At the DFT-r2SCAN level, Mn3Ta2Si in P63/mmc shows an elongation of the equilibrium shape of 1.13, a flatness of the equilibrium shape of 1, a share of the equilibrium shape on its main form of face of 35 %, a mean surface energy of the equilibrium shape of 2.56 J/m², a formation energy of a 5 nm particle of -0.084 eV per atom and a sphericity of the equilibrium shape of 0.97. According to r2SCAN+rVV10, the (021) surface of HgIBr in Cmc21 has a surface energy of 0.24 J/m². At the DFT-r2SCAN level, Nb2Ca3O8 in R-3m shows a volume of 15.0 Å³ per atom. At the DFT-r2SCAN level, ZnHg2S3 in Cmc21 shows a net magnetic moment of 0.00 μB per atom. According to DFT-r2SCAN, Rb2SiSb2 in Ibam has a bulk modulus of 17 GPa. At the DFT-r2SCAN level, the (11-20) surface of Ca2YSbO6 in R-3 shows a surface energy of 1.28 J/m². At the DFT-HSE06 level, CdPo in F-43m shows a calculated band gap of 0.14 eV. According to DFT-r2SCAN, VBa2N3 in Cmce has a density of 5.52 g/cm³, an energy above competing phases of -181 meV/atom and a cohesive energy of 5.15 eV/atom. According to DFT-r2SCAN, VS2H in P21/m has a density of 2.80 g/cm³, an energy above competing phases of 5 meV/atom and a cohesive energy of 4.06 eV/atom. At the DFT-HSE06 level, chalcopyrite AlCuS2 in I-42d shows a calculated band gap of 3.17 eV. Experiment gives it a band gap of 3.5 eV (chalcopyrite, direct). At the DFT-r2SCAN level, Y2Si3O3N4 in P21 shows a bulk modulus of 170 GPa. At the r2SCAN, against HSE06's band edges level, Ni at an interstitial site in monoclinic TaLaO4 shows a defect's donor level, below the conduction-band bottom of 1.15 eV and a defect's deepest level, from the nearer band edge of 2.04 eV. According to r2SCAN+rVV10, ScGa3N4 in Cm has a bulk modulus of 181 GPa. According to DFT-r2SCAN, Ca2CdN2 in I4/mmm has a volume of 17.1 Å³ per atom. At the DFT-r2SCAN level, Sc4La4BO10 in C2/m shows a formation energy of -3.24 eV per atom. At the DFT-r2SCAN level, Ba6NpO8 in Fm-3m shows a density of 6.08 g/cm³, an energy above competing phases of 26 meV/atom and a cohesive energy of 5.58 eV/atom. At the DFT-r2SCAN level, the (105) surface of AgZnGaTe3 in I-42d (remark: perhaps lowered by a distortion) shows a surface energy of 0.32 J/m². At the r2SCAN+rVV10 level, the (100) surface of Bi5Nb3O15 in Pnc2 (atoms: as cut) (remark: from the mean of two faces 0.8 eV apart) shows a semilocal ionisation energy of 3.61 eV and a semilocal electron affinity of 1.89 eV. According to DFT-r2SCAN, a Ni2TbP2(102) slab in I4/mmm (spin polarisation off) has a work function of 4.23 eV. According to DFT-r2SCAN, a ZnCuAgSiTe4(110) slab in I-4 has an adsorption energy of whole H2 in r2SCAN of -0.17 eV. According to r2SCAN+rVV10, Ce4Te3S4 in C2 has a density of 6.08 g/cm³, an energy above competing phases of 40 meV/atom, a cohesive energy of 5.36 eV/atom and a states at Fermi level of 0.17 per eV per atom. At the DFT-r2SCAN level, Tc2WTi in Fm-3m shows a volume of 14.9 Å³ per atom. According to r2SCAN+rVV10, chalcopyrite LiInSe2 in I-42d has a density of 4.49 g/cm³, an energy above competing phases of -55 meV/atom and a cohesive energy of 3.44 eV/atom. In the lab, LiInSe2 (orthorhombic, Pna21) shows a density of 4.47 g/cm³. According to r2SCANh, ordered Bi4Sn0.5Ge2.5O12 in I-4 has a net magnetic moment of 0.00 μB per atom.